First-principles data

## Al2Ga3InAs6 [Pm], neutral point defect V(Al) (site 1 of 2), pure-element reservoirs, 48-atom supercell
DFT-r2SCAN results
formation energy: 4.33 eV

## ZnMg5 [R32], neutral point defect V(Mg) (next to 10 Mg and 2 Zn), 48-atom supercell, Zn-rich conditions
OFR2 results
remark: doubtful: it includes the strain energy of another functional's geometry
formation energy: 0.89 eV